First-principles data

Q: What does DFT (r2SCAN) give for the zirconium tin germanide ZrSnGe (C2/m)?
A: The ΔEf is -0.5 eV/atom.

Task: estimate the r²SCAN+U result for the barium iron oxide BaFe₆O₁₀ (Fm3̄).
Answer: largest site-resolved magnetic moment 3.62 μ_B, μ0M 0.00 T and energy advantage of parallel spin alignment over the best alternative arrangement -295.4 meV per magnetic atom

Q: What does r²SCAN+rVV10 give for FeIn₂Se₃S (R3m)?
A: The D_calc is 5.17 g cm⁻³, the E_hull (compound itself excluded from the hull) is 61 meV/atom and the atomization energy per atom is 3.63 eV/atom.

Q: What does r²SCAN+rVV10 give for the nickel ruthenium antimonide Ni₃RuSb₃ (P2₁/m)?
A: The magnetization M is 0.0 μB/atom.